- HfRhGe (space group P31m), Ga substituting for Ge (next to 3 Hf and 6 Rh), 1 in 9: r2SCAN+SOC substitution energy E_sub -0.04 eV
- calcium vanadium oxide (Ca2VO4) (space group Pbam), (010)-oriented surface, 9.2 Å film: DFT-HSE06 maximum local spin moment 0.849 μ_B
- ZrTaSe4 (space group P-3m1), S substituting for Se (next to 3 Ta), 1 in 16: r2SCAN+D3(BJ) N(E) within ~0.4 eV of E_F 0.355 states/eV per atom
- calcium cadmium oxide (Ca2CdO3) (space group Immm): DFT-PBEsol aggregate shear-wave velocity V_S 3.631 km/s, Debye temperature from elastic constants 508.3 K
- ordered Ba0.25Sr0.75S (space group P63/mmc): DFT-r2SCAN electron effective mass m* 0.58 m₀
- hafnium titanium aluminum carbide (HfTi3Al2C2) (space group P3m1): DFT-r2SCAN lattice constant a 3.114 angstrom, c-axis length 13.87 angstrom
- uranium tungsten boride (UWB4) (space group Cmmm), V(B)^{0} (site 1 of 3), 24-atom cell: DFT-HSE06 (remark: doubtful) total magnetic moment per cell 6.474 μ_B
- intermetallic Zr3RuFe2 (space group P4/mmm), (101)-oriented surface, 12.0 Å film: DFT-r2SCAN N(E) within ~0.2 eV of E_F 0.724 states/eV per atom, electron spin polarization in an energy window around E_F -17.73 %, maximum local spin moment 2.916 μ_B
- GeSi5W3 (space group Fmm2): r2SCAN+rVV10 N(E) within ~0.4 eV of E_F 0.113 states/eV per atom
- Pt4CuAl3 (space group Fmmm), (100) surface, 7.9 Å film: DFT-r2SCAN N(E) within ~0.2 eV of E_F 0.307 states/eV per atom
- Al3AsInSb3 (space group Amm2), Al(In)^{0}, 32-atom cell: DFT-PBEsol calculated width of the largest electronic gap close to E_F 0.345 eV, calculated ε(lowest unoccupied) − ε(highest occupied) 0.345 eV
- tantalum tungsten molybdenum phosphide (TaW2MoP4) (space group P-6m2), S(P) (next to 3 Ta and 3 W), 1 in 16: r2SCAN+SOC (remark: doubtful: it includes the strain energy of another functional's geometry) substitution energy E_sub 0.51 eV
- In2Al6AsPSb6 (space group Cm): DFT-HSE06 ρ 4.454 g/cm³, mean NN distance 2.572 angstrom, lattice constant a 14.97 angstrom, cell parameter along the b axis 8.626 angstrom, c-axis length 8.668 angstrom, conventional-cell β 125.1 degrees
- intermetallic ZrTiMoPd (space group F-43m), (110)-oriented surface, 6.8 Å film: r2SCAN+SOC work function Φ 4.32 eV
- BaPt2InSn (space group P-1), neutral C interstitial, 30-atom cell, from the pure elements: r2SCAN+SOC (remark: doubtful: it includes the strain energy of another functional's geometry) defect formation enthalpy ΔH_f 2.07 eV
- intermetallic BaMg4In8 (space group C2/m): DFT-r2SCAN lattice constant a 12.07 angstrom, cell parameter along the b axis 10.34 angstrom, c-axis length 6.244 angstrom